HSE06 predicts that the (100) surface of SrPdAuSn2 in P4/nmm (7.0 Å film) has a calculated electronic band gap of 0.00 eV. r2SCAN predicts that K2NiCl4 in I4/mmm has a unit-cell parameter a of 4.834 Å, a lattice constant c of 15.38 Å, a calculated density of 2.575 g/cm³, a mean nearest-neighbor separation of 2.614 Å and a min. internuclear distance of 2.407 Å. HSE06 gives a (11-20)-oriented surface of Li2TiN2 in P-3m1 (6.1 Å slab) an ionization energy of 4.34 eV. PBEsol gives S substituting for O (site 3 of 3) in La3SnO3 in P-1 (1 in 12) a substitution energy of 2.49 eV. r2SCAN+D4 gives SrHOCl in P6_3mc (remark: doubtful: it includes the strain energy of another functional's geometry) an E_form of -2.39 eV/atom. r2SCAN predicts that a (101)-oriented surface of TiNi8 in I4/mmm (12.7 Å slab) has a calculated electronic band gap of 0.00 eV. HSEsol gives Pb4SnSe2Te3 in Cm a calculated electronic band gap of 0.79 eV. r2SCAN+SOC predicts that a Ti-on-Sc substitution in ScTaCr4 in F-43m (1 in every 4 substituted) has a substitution energy of -0.77 eV. r2SCAN gives BaAgBiSe3 in P2_1/m a calculated max. energy gap near EF of 1.139 eV and a calculated E_LUMO − E_HOMO of 1.139 eV. PBEsol predicts that a (110)-oriented surface of Y3Ag2In in P4/mmm (10.2 Å slab) has a surface energy σ of 1.10 J m⁻². TPSS gives Ta5CN4 in P-6m2 a DOS within ~0.4 eV of EF of 0.318 states/eV per atom. PBEsol predicts that a (010)-oriented surface of Pt5Cu in Cmmm (5.8 Å slab) has a calculated electronic band gap of 0.00 eV. PET-OMat-S (machine-learned potential) predicts that a neutral C-site vacancy (site 1 of 2) in Zr4AlC3 in P6_3/mmc (48-atom host supercell, chemical potentials taken from the elemental phases) has a ΔEf of 1.51 eV. SevenNet-l3i5 (machine-learned potential) predicts that a Se-on-As substitution (next to 3 As and 1 Fe) in FeAs4 in C2/m (1 in every 24 substituted) has a substitution energy of 0.14 eV. HSE06 gives Cr substituting for Bi in Bi2O2Se in I4/mmm (1 in 10) (remark: doubtful) a calculated max. energy gap near EF of 0.759 eV. evGW0@r2SCAN gives a Si-on-As substitution in Tl2CuAsO4 in P2_1 (1 in every 4 substituted) a calculated max. energy gap near EF of 2.986 eV and a calculated E_LUMO − E_HOMO of 2.986 eV.